{"formula": "the reaction Cu(Me-amd)* → Cu* + Me-amd* on Al-terminated θ-CuAl2(001) precovered with 21.9 Cu per nm²", "case": "1.46 nm² cell, Me-amd: N,N'-dimethylacetamidinate", "xc": "rev-vdW-DF2", "remark": "the layer has a lower arrangement that the search missed; the barrier may be too high, as the path starts above the reactants' lowest state; the surface itself rearranges; counts from the reactant's rearranged layer; the top may be too high, as its layer is in a higher form than the reactant's; the layer is metastable", "copper-nitrogen distance in the activated complex (bond being broken) [Å]": 2.88, "abs(ν_imag) at the TS, rigid slab [cm-1]": 46, "net Bader charge of the adsorbate at the transition state [e]": -0.57, "zero-point vibrational energy correction to the forward reaction barrier [eV]": -0.02}